First-principles data

Calculations on TiMoNi2Al4 (space group Pmm2, #25) with SG4 yield a near-Fermi-level density of states (DOS, window half-width ≈ 0.4 eV) of 0.673 states/eV per atom.

Calculations on an isolated sheet of HfS2Br2 (space group C2/m, #12) (thickness of 2 layers) with HSE06+D3 yield a mean nearest-neighbour (NN) spacing of 2.406 Å, a thickness between the outermost atoms of 10.65 Å and a mean layer spacing of 6.711 Å.

With r²SCAN, we obtain for an InAlAsSb(11-20) slab (space group P3m1, #156) (4.3 Å slab) a calculated Eg of 1.89 eV.

With r²SCAN, we obtain for Mn_{Ni} (10-fold site) in VNi5In (space group P4/mmm, #123) (substituted fraction x = 1/20) a length of lattice vector a of 3.515 Å, a lattice parameter c of 7.427 Å, an average distance from the dopant site to its 10 nearest neighbors of 2.574 Å and a ΔV/V (per-atom volumes) of 1.250 %.